According to DFT-r2SCAN, Sc2TiSnC (P4/mmm, #123) has a bare plasma frequency ωpl of 2.74 eV, a Fermi velocity vF (rms) of 3.16 ×10⁵ m/s, a product of resistivity and mean free path of 21.4 ×10⁻¹⁶ Ω m², an ωp,min of 2.45 eV, a maximum plasma energy ħω_p of 3.24 eV and a ρ0λ along the best axis of 15.4 ×10⁻¹⁶ Ω m². At the DFT-HSE06 level, CsLiZnCl4 (P21/m) shows a calculated min. direct gap of 5.85 eV and a calculated band gap with SOC of 5.85 eV. According to DFT-r2SCAN, ZrCrSi (P4/nmm, #129) has a D(EF) of 0.38 per eV per atom. At the DFT-r2SCAN level, VMn3Ir4 (Pmmm, #47) shows an average QTAIM charge of V of 1.33 e, an average QTAIM charge of Mn of 0.85 e and an average QTAIM charge of Ir of -0.97 e.